DFT results

DFT-LDA gives hexagonal MoSSe (space group P-6m2) (uniaxial strain ∥ [11-20]: -1.5%) a hole mass (harmonic mean over directions) of 0.839 m_e, an energy relative to the unstrained cell of 2.800 meV/atom and a uniaxial stress, positive in tension of -3.271 GPa.